an isolated pair of neutral Mn and Ir atoms, lowest electronic state found by scalar-relativistic r2SCAN => HOMO energy at 0.7 Å -4.64 eV, HOMO energy at 0.8 Å -4.42 eV, HOMO energy at 0.9 Å -4.38 eV, HOMO energy at 1 Å -4.33 eV, HOMO energy at 1.1 Å -4.21 eV, HOMO energy at 1.2 Å -3.52 eV
amorphous InGaZnO_x (In/Ga/Zn molar ratio 1/3/6), O atom (of a hydroxyl; neighbours Zn at 1.92 Å (which has 3 O), Zn at 2.04 Å (5 O); H at 0.990 Å; 0.99 Å from the defect) at an O vacancy holding two H (charge +2; as one H on metal and a hydroxyl; the missing O was bonded to 1 In, 1 Ga and 2 Zn; nearest metals Ga at 1.9 Å, Zn at 2.0 Å, Zn at 2.2 Å, In at 3.1 Å and Ga at 3.5 Å) by r2SCAN ΔSCF (remark: a learned potential made the glass; without the cell's charged background, about 0.2 eV higher per unit of positive charge) => O 1s core-level shift (CLS) from the mean O binding energy in the pristine film 1.00 eV
reaction Sn(SiH3)(g) + e⁻ → Sn⁺(g) + SiH3⁻(g) + e⁻ by CCSD(T)//ωB97X-D3(BJ) (remark: not checked against measurements) => thermochemical threshold E_th(0 K) 7.87 eV
ligand-exchange pathway from SiHCl3 + AlH(CH3)2 to SiH2Cl2 + Al(CH3)2Cl in the gas phase by transition-state theory with Eckart tunneling on PW6B95-D3(BJ)//ωB97X-D3(BJ) (remark: not checked against measurements; overstated, as the saddle lies below the reactants) => log₁₀[k_∞(100 °C)/(cm³ molec⁻¹ s⁻¹)] -14.0, log₁₀[k_∞(200 °C)/(cm³ molec⁻¹ s⁻¹)] -14.2, log₁₀[k_∞(300 °C)/(cm³ molec⁻¹ s⁻¹)] -14.3, log₁₀[k_∞(400 °C)/(cm³ molec⁻¹ s⁻¹)] -14.3
amorphous Si3N4 with 4.3 NH2 and 4.3 NH per nm², reaction [C2H3O2]* + Ru(acac)3 → acac* + [C2H3O2]Ru(acac)2 (Ru(acac)3 = tris(acetylacetonato)ruthenium) at a full inhibitor layer of acetic acid (bound by AcOH + NH2* → C2H3O2* + NH3; 4.3 per nm²), less one molecule per cell,, 1.16 nm² cell, gas at 10 Pa by transition-state theory on rev-vdW-DF2//r2SCAN+rVV10 (remark: not checked against measurements; its edge-sharing tetrahedra may be unusually reactive; one patch of a glass that a learned potential made; the slab has a lower form; with estimated vibrations) => lg(r_net / s⁻¹) per site, competing pathways excluded, T = 150 °C -34.6, lg(r_net / s⁻¹) per site, competing pathways excluded, T = 250 °C -28.7, lg(r_net / s⁻¹) per site, competing pathways excluded, T = 350 °C -24.7
CF2 on the 2×1 Si(100) surface, each dimer half OH- and half H-terminated, with the OH ends all on one side of the row, associative (non-dissociative) adsorption at 0.85 nm⁻² by ωB97M-V//r2SCAN+rVV10 (remark: not checked against measurements; at best metastable, as a reacted form is lower in r2SCAN+rVV10) => binding energy to the surface (negative if bound) -0.37 eV
amorphous In-Ga-Zn oxide (In:Ga:Zn = 2:1:1), O vacancy (charge +1; the missing O was bonded to 1 In, 1 Ga and 1 Zn; nearest metals Ga at 1.8 Å, In at 2.3 Å, Zn at 2.6 Å, Ga at 3.4 Å and Zn at 3.5 Å) by hybrid DFT (HSE06) (remark: not checked against measurements; a learned potential made the glass; it may ionize in a larger cell) => E_q − ½(E_(q−1) + E_(q+1)) (> 0: charge state q never stable) 0.80 eV
bare NiAl(110), Br atom (bonded to Al and 2 Ni of the surface; one of 2 alike) of reacted Br2 (split into 2 × Br (on Al and Ni)), coverage 1.08 per nm² by RPBE ΔSCF on r2SCAN+rVV10 geometries (remark: not checked against measurements; other products may be lower) => Br 3d5/2 BE shift vs. Br bound to Br in Br2(g), with the adsorbate-free surface's work function added -3.44 eV
amorphous In-Ga-Zn oxide (In:Ga:Zn = 1:1:4), O atom (of a hydroxyl; neighbours Zn at 2.00 Å (which has 4 O), In at 2.28 Å (5 O), In at 2.42 Å (3 O); H at 0.979 Å; 0.98 Å from the defect) at interstitial H (charge -1; as a hydroxyl; nearest metals Zn at 2.5 Å, Zn at 2.6 Å, In at 2.7 Å, In at 2.8 Å and Zn at 2.9 Å) by r2SCAN ΔSCF (remark: a learned potential made the glass; it may ionize in a larger cell; metals trap two of the electrons, and in HSE06 such forms are almost never as stable as charge +1; without the cell's charged background, about 0.2 eV higher per unit of positive charge) => O 1s core-level shift (CLS) from the mean O binding energy in the pristine film 1.61 eV
the reaction MoCpN(CO)2* → MoCpN(CO)* + CO* on Mo(110) by harmonic transition-state theory on RPBE//rev-vdW-DF2 => log10(k_1/s⁻¹), forward step, T = 200 °C 3.0, log10(k_1/s⁻¹), forward step, T = 300 °C 4.9, log10(k_1/s⁻¹), forward step, T = 400 °C 6.1, log10(k_rev/s⁻¹) at 300 °C, per site at unit coverages 6.2
amorphous In2O3, O atom (bonded to 4 In; 3.06 Å from the defect) at an O vacancy (charge 0; the missing O was bonded to 4 In; nearest metals In at 1.8 Å, In at 2.0 Å, In at 2.6 Å, In at 3.0 Å and In at 3.7 Å) by DFT (r2SCAN) (remark: such values missed their lab check; a learned potential made the glass; it may ionize in a larger cell) => ¹⁷O quadrupole coupling constant (C_Q) -3.06 MHz, quadrupolar asymmetry parameter η_Q 0.87
dangling bond of Si3≡Si• type near the Si(001)/HfO2 interface, 0.6 Å into the Si from interface 1, the upper (001) face of Si against HfO2, total charge 0, reaction: Si• + H2O → Si-OH + H by RPBE (remark: one path at one site in one model; the released atom ends up bonded, not free; an end point may not be fully relaxed; more than one step, with one saddle converged; not checked against measurements) => transition-state energy, E_TS, with the bare neutral dangling bond and H2O in the gas phase as the energy zero 1.97 eV
2×1 reconstruction of the clean Si(001) surface, reaction AsH3(g) → AsH2* + H* (dissociative adsorption; AsH2 goes to the Si atom and H to the Ge atom) at neighbouring atoms of two dimers in one row (bare Si and bare Ge), lateral cell area of 2.36 nm² by rev-vdW-DF2//r2SCAN+rVV10 (remark: not checked against measurements; a state with two lone dangling bonds may have a lower, spin-polarized form) => reaction energy ΔE, separated reactants → product -1.47 eV
bare m-ZrO2(-111) surface, C atom (bonded to 3 H and N; one of 4 alike) of intact adsorbed Hf(NEtMe)4, adsorbed at a surface density of 0.75 × 10¹⁴ per cm² by PBEsol ΔSCF on r2SCAN+rVV10 geometries (remark: not checked against measurements) => XPS chemical shift of C 1s referenced to C bonded to 3 H and one N in TEMAHf vapor -0.79 eV
e + SiF2(NH2)2 → NH2 + SiF2(NH2)+ + 2e (dissociative ionization, gas phase) by ωB97M-V//ωB97X-D3(BJ) (remark: not checked against measurements) => thermochemical threshold E_th(0 K) 12.53 eV
bare Al(111) surface, band of the Al-Cl stretch of Cl bonded to Al and Mo (mixed with the motion of the slab's own bonds; 3 modes per cell) at the reacting site after the step MoOCl4 → MoOCl3* + Cl*, A_cell = 1.1 nm² by rev-vdW-DF2 (remark: such values missed their lab check in r2SCAN+rVV10; the product may have lower forms) => intensity-weighted band centre (harmonic) 305 cm⁻¹
InGaZnO4 quenched into the amorphous state at 270 K ps⁻¹, Zn atom (bonded to 4 O; to 5 O without the defect; 2.58 Å from the defect) at interstitial H (charge -1; as a hydroxyl; nearest metals Zn at 2.5 Å, Ga at 2.6 Å, Zn at 2.6 Å, Ga at 2.8 Å and In at 2.8 Å) by LAK on r2SCAN geometries (remark: such values missed their lab check; a learned potential made the glass; it may ionize in a larger cell; metals trap two of the electrons, and in HSE06 such forms are almost never as stable as charge +1) => C_Q(⁶⁷Zn) 19.7 MHz
cluster of 3 W atoms on α-cristobalite SiO2(101) with 4.9 surface F per nm², lowest-energy non-flat-lying structure by r2SCAN+rVV10 => minimum W–W distance within the cluster 2.26 Å, minimum distance to surface O atoms 2.46 Å, q_B(cluster) 0.15 e, Hirshfeld-partitioned net spin moment on the supported cluster 0.0 Bohr magnetons, cluster/support interaction energy with the isolated cluster kept at its adsorbed geometry (positive for attraction) 0.60 eV
AlN, lithium-for-aluminum substitution, neutral defect with 2 unpaired electrons, concentration 1 × 10²⁰ cm⁻³ by PBEsol (partly with r2SCAN force constants) + T-matrix and Boltzmann transport (remark: the same calculation in r2SCAN missed its lab check; leaves out scattering by the defect's spin or reorientation; the change in the bonds probably reaches beyond the atoms calculated; rough, as its electronic state depends on the k-points; sensitive to a small gap between the defect's levels) => average inverse phonon lifetime due to defects at 2 THz 1.9 ns⁻¹, average inverse phonon lifetime due to defects at 3 THz 9.2 ns⁻¹, average inverse phonon lifetime due to defects at 4 THz 28 ns⁻¹, average inverse phonon lifetime due to defects at 6 THz 190 ns⁻¹, average inverse phonon lifetime due to defects at 8 THz 140 ns⁻¹, average inverse phonon lifetime due to defects at 12 THz 160 ns⁻¹
W2(O2CCF3)4 crystal, molecules joined by long bonds, space group P-1, 1 formula unit per primitive cell, hypothetical packing copied from the Mo analogue by PBE0-D4//rev-vdW-DF2 (remark: the same calculation in rev-vdW-DF2 missed its lab check on differences between like compounds; melting and decomposition are ignored; this method overstates metal-organics' vapor pressures, on average over tenfold; a very soft mode may overstate the entropy and pressure) => log₁₀[p_vap(25 °C)/Pa] -2.7, log₁₀[p_vap(50 °C)/Pa] -1.0, log₁₀[p_vap(100 °C)/Pa] 1.6, log₁₀[p_vap(150 °C)/Pa] 3.6, solid–vapour equilibrium temperature at 1 Torr 384 K
aqueous cleavage of the Si-F bond of Si(OSiH3)2(OH)-F (a cluster model of fluorinated SiO2) by OH⁻, associative pathway, 3 additional explicit waters, etchant concentration 1 mol/L by PBE0-D3(BJ)/SMD//B3LYP-D4 (remark: this method missed its lab check; the change with temperature is unreliable) => log₁₀(k_TST/s⁻¹) per bond (80 °C, [etchant] = 1 M) 3.0
YRuSi (space group Pnma), r2SCAN structure, axes b < a < c by LAK => average carrier speed at the Fermi level 2.99 ×10⁵ m/s
reaction GeFI3(g) → GeFI2(g) + I(g) by r2SCAN-D4//ωB97X-D3(BJ) (remark: not checked against measurements) => energy required to break the bond at T = 0 K 2.32 eV
RuSi (space group Pm-3m), H trapped at a vacancy of Si, H with 2 Ru and 2 Si neighbors, including Si vacancy formation, chemical potentials from gaseous H2 for H and the pure element for Si by RPBE on rescaled r2SCAN geometries (remark: not checked against measurements) => E_sol (no ZPE) 1.17 eV, energy of dissolution (r2SCAN ZPVE included) 1.21 eV